## GeAsS [Pnna]
r²SCAN+rVV10 results
average Bader charge of Ge: 0.90 e
average Bader charge of As: -0.15 e
average Bader charge of S: -0.75 e

## Cu4Ni4Sr3 [I-43m]
DFT (r2SCAN) results
average Bader charge of Sr: 1.31 e
average Bader charge of Ni: -0.42 e
average Bader charge of Cu: -0.56 e

## PdPt5Cu6 [P2/m]
DFT (r2SCAN) results
average Bader charge of Pd: -0.15 e
average Bader charge of Pt: -0.43 e
average Bader charge of Cu: 0.39 e

## CrSi [P213]
DFT (r2SCAN) results
average Bader charge of Cr: 0.47 e
average Bader charge of Si: -0.47 e

## InY4Te2Se [P2/m]
r²SCAN+rVV10 results
average Bader charge of Y: 1.66 e
average Bader charge of In: -2.04 e
average Bader charge of Te: -1.49 e
average Bader charge of Se: -1.61 e

## Zn2Au3Ba2 [Cmcm]
DFT (r2SCAN) results
average Bader charge of Ba: 1.30 e
average Bader charge of Au: -0.96 e
average Bader charge of Zn: 0.13 e

## ZnPt6Ni5 [Immm]
DFT (r2SCAN) results
average Bader charge of Ni: 0.43 e
average Bader charge of Pt: -0.47 e
average Bader charge of Zn: 0.68 e

## TaMnGe [P-62m]
DFT (r2SCAN) results
average Bader charge of Ta: 1.00 e
average Bader charge of Mn: 0.25 e
average Bader charge of Ge: -1.25 e

## IrNi6V2 [C2/m]
DFT (r2SCAN) results
average Bader charge of V: 1.19 e
average Bader charge of Ni: -0.24 e
average Bader charge of Ir: -0.96 e

## Bi2SrO4 [C2/m]
r²SCAN+rVV10 results
average Bader charge of Sr: 1.64 e
average Bader charge of Bi: 1.75 e
average Bader charge of O: -1.28 e

## ScHfPt4Ge2 [Amm2]
DFT (r2SCAN) results
average Bader charge of Sc: 1.71 e
average Bader charge of Hf: 1.93 e
average Bader charge of Pt: -1.03 e
average Bader charge of Ge: 0.24 e

## Pd3CuTe [P21/m]
DFT (r2SCAN) results
average Bader charge of Pd: -0.17 e
average Bader charge of Cu: 0.22 e
average Bader charge of Te: 0.29 e